1. trigonal ZrMoN$_{2}$ (P312), in the unit cell of TiMoN$_{2}$: DFT (PBEsol) density of electronic states g(E) within roughly 0.4 eV on either side of the Fermi level 0.271 states/eV per atom
2. cubic As$_{3}$BN$_{4}$ (P-43m): DFT (PBEsol) density of electronic states g(E) within roughly 0.2 eV on either side of the Fermi level 0.542 states/eV per atom
3. rhombohedral Li$_{2}$YO$_{6}$I (R-3): DFT (r2SCAN) E$_{f}$ -1.94 eV per atom
4. LuAlO3 (Imma): DFT (r2SCAN) frequency of the lowest Γ-point optical mode (negative values denote imaginary frequencies) 84.88 1/cm, ⟨ε$_{∞}$⟩ 3.900, direction-averaged n(0) 1.975; vs lab value: LuAlO3 (Pnma): refractive index = 1.94 (single crystal, at 365 nm, Ce-activated)